{"compound": "PtSeS", "system": "freestanding sheet", "method": "PET-OMat-S (machine-learned potential)", "highest zone-center phonon frequency of the computed cell [cm^-1]": 320.5}
{"compound": "indium (In)", "space_group": "No. 139", "system": "(101) facet, 10.8-Å-thick slab", "method": "MACE-MPA-0 (machine-learned potential)", "remark": "doubtful", "surface energy per unit area [J/m2]": 0.30, "expt.": "In (I4/mmm): mean surface energy = 0.63 J/m² (generally measured just below the melting point)"}
{"compound": "Na3ICl2", "space_group": "C2/c", "method": "SevenNet-0 (machine-learned potential)", "shear modulus (VRH average) [GPa]": 10.10, "modulus of elasticity (Hill average) [GPa]": 25.55, "highest zone-center phonon frequency of the computed cell [cm^-1]": 186.9, "enthalpy of mixing ΔH_mix from the Fm-3m end members NaCl and NaI [meV/atom]": 31.95, "Poisson's ratio from the Hill-averaged bulk and shear moduli": 0.265, "isotropic aggregate VP [km/s]": 3.396}
{"compound": "Li2HfN2", "space_group": "No. 164", "method": "PW91", "calculated E_gap [eV]": 1.86}
{"compound": "khatyrkite (Al2Cu)", "system": "(101) facet, 9.5-Å-thick slab", "method": "DFT (PBEsol)", "remark": "doubtful: it includes the strain energy of another functional's geometry", "surface energy per unit area [J/m2]": 1.50}
{"compound": "CoCuGeSi", "space_group": "No. 31", "system": "(010) facet, 5.6-Å-thick slab", "method": "WC", "workfunction [eV]": 4.83}
{"compound": "strontium telluride (SrTe)", "system": "slab model of the (110) surface, ~9 Å thick, outermost Sr replaced by Pb", "method": "DFT (PBE)", "electron affinity [eV]": 4.20}
{"compound": "As2Se3", "space_group": "P21/c", "system": "sheet, 2 layers", "method": "HSE06@PBE", "calculated E_gap [eV]": 1.78, "expt.": "bulk As2Se3 (monoclinic, P21/c): optical gap = 2.0 eV (single crystal, 10 K, direct-transition fit to absorption edge)"}
{"compound": "WZ aluminum arsenide", "system": "(10-10) facet, 3.5-Å-thick slab", "method": "DFT-LDA", "electron affinity [eV]": 3.56, "expt.": "AlAs (F-43m): electron affinity = 3.5 eV (approximate value)"}
{"compound": "ruthenium dioxide (RuO2)", "space_group": "No. 136", "system": "Cl on the O site, sublattice concentration 1/16", "method": "DFT (r2SCAN)", "energy of substitution [eV]": 2.49}
{"compound": "SrCaTi2O6", "space_group": "Fm-3m", "method": "DFT (PBEsol)", "volumetric mass density [g cm⁻³]": 4.573, "average nearest-neighbour interatomic distance [Å]": 2.096, "a-axis lattice constant [Å]": 7.742, "average bond length from Sr to its 12 closest atoms [Å]": 2.737, "average bond length from Ca to its 12 closest atoms [Å]": 2.737}
{"compound": "zinc-blende SiGe", "space_group": "No. 216", "system": "(110) facet, hydrogen-terminated film, 7.8 Å thick", "method": "DFT (PBEsol)", "z_max − z_min of the non-H nuclei in the slab [Å]": 5.818, "minimum interatomic distance excluding H atoms [Å]": 2.382}
{"compound": "IGZO (InGaZnO4)", "space_group": "No. 160", "system": "(11-20) facet, 6.6-Å-thick slab", "method": "DFT-LDA", "remark": "doubtful: it includes the strain energy of another functional's geometry", "surface energy per unit area [J/m2]": 1.41}
{"compound": "HfNbO4", "space_group": "P-4m2", "method": "DFT (PBE)", "remark": "doubtful", "N(E) within ~0.4 eV of EF [states/eV per atom]": 0.523}
{"compound": "CSi3", "space_group": "No. 156", "system": "(11-20) facet, 3.4-Å-thick slab", "method": "DFT-LDA", "remark": "doubtful: it includes the strain energy of another functional's geometry", "surface energy per unit area [J/m2]": 0.75}
{"compound": "ScSbSeTe2", "space_group": "R3m", "system": "neutral Se vacancy, 35-atom cell, from the pure elements", "method": "PBE+D3(BJ)", "ΔEf [eV]": 4.05}
{"compound": "CdZnSnGeO6", "space_group": "No. 146", "method": "hybrid DFT (HSE06)", "calculated widest band gap in the vicinity of the Fermi level [eV]": 3.108, "calculated energy gap between occupied and unoccupied states [eV]": 3.108}
{"compound": "Sr2MgB2S6", "space_group": "C2/m", "system": "(100) surface, 14.5 Å film", "method": "HSE06@PBE", "electron affinity [eV]": 2.56}
{"compound": "Ru2GeSi", "space_group": "No. 4", "method": "DFT (PBE)", "bulk modulus B [GPa]": 188}
{"compound": "TaMo3S5Te3", "space_group": "No. 6", "system": "neutral Ta-on-Te antisite (site 1 of 3), supercell size: 24 atoms, reference: pure elements", "method": "PET-OMat-S (machine-learned potential)", "remark": "doubtful: it includes the strain energy of another functional's geometry", "ΔEf [eV]": 2.11}
{"compound": "η-AuSn4", "space_group": "No. 68", "system": "(001) facet, 13.1-Å-thick slab", "method": "DFT (PBEsol)", "remark": "doubtful", "N(E) within ~0.2 eV of EF [states/eV per atom]": 0.522}
{"compound": "RuPdNiSi6", "space_group": "No. 107", "system": "(100) facet, 7.8-Å-thick slab", "method": "DFT (PBEsol)", "workfunction [eV]": 4.97}
{"compound": "CuSn4", "space_group": "No. 68", "system": "(110) facet, 5.7-Å-thick slab", "method": "DFT (PBEsol)", "N(E) within ~0.2 eV of EF [states/eV per atom]": 0.406}
{"compound": "VNbO4", "space_group": "No. 14", "system": "neutral vacant O site (next to 1 Nb and 2 V), supercell of 36 atoms", "method": "DFT (r2SCAN)", "N(E) within ~0.4 eV of EF [states/eV per atom]": 0.285, "degree of spin polarisation around EF [%]": 79.36, "total magnetic moment per cell [μB]": 13.99, "highest spin moment of any atom [μB]": 1.540}
{"compound": "CaBi2Pb", "space_group": "No. 123", "system": "Ag on the Pb site, 12.5% Ag substitution", "method": "DFT (r2SCAN)", "a-axis lattice constant [Å]": 5.106, "c-axis length [Å]": 4.641, "mean dopant–neighbour distance over the 12 closest atoms [Å]": 3.401, "relative change in mean atomic volume [%]": -1.482}
{"compound": "SnPt4Se10", "space_group": "No. 12", "system": "freestanding sheet, 1 ML", "method": "DFT-LDA", "remark": "doubtful: it includes the strain energy of another functional's geometry", "E_form [eV/atom]": -0.25}
{"compound": "Ge2SbGaTe5", "space_group": "No. 156", "system": "As on the Te site (next to 3 Ga), 5% As substitution", "method": "DFT-LDA", "N(E) within ~0.4 eV of EF [states/eV per atom]": 0.320}
{"compound": "ZrOSe", "space_group": "P213", "system": "(001) surface, 11.6 Å film", "method": "HSE03", "calculated direct band gap [eV]": 2.241}
{"compound": "CdO", "space_group": "F-43m", "system": "(110) surface, 3.6 Å film", "method": "hybrid DFT (HSE06)", "electron affinity [eV]": 4.32}
{"compound": "MgZn2O3", "space_group": "No. 44", "system": "(010) facet, 19.6-Å-thick slab", "method": "SevenNet-l3i5 (machine-learned potential)", "surface energy per unit area [J/m2]": 0.89}
{"compound": "LiPt2Sn", "space_group": "No. 194", "system": "(10-10) facet, 11.7-Å-thick slab", "method": "SevenNet-0 (machine-learned potential)", "surface energy per unit area [J/m2]": 1.04}
{"compound": "MnInAlO4", "space_group": "No. 74", "system": "neutral vacant O site (next to 2 Al, 1 In and 1 Mn), supercell of 28 atoms", "method": "DFT (PBEsol)", "remark": "not the ground state", "calculated widest band gap in the vicinity of the Fermi level [eV]": 1.089, "calculated energy gap between occupied and unoccupied states [eV]": 1.089}